Computed values

We ran r2SCAN+rVV10 on an unsupported (010) thin film of brookite-phase TiO2 with 2 cation layers (bare slab, Miller indices for a 9.2 × 5.4 × 5.1 Å cell) (remark: not checked against measurements; these methods wrongly put other TiO2 phases below rutile) and found that its energy of the crystal that it was cut from relative to the bulk rutile (P42/mnm) phase is -15.8 meV per cation.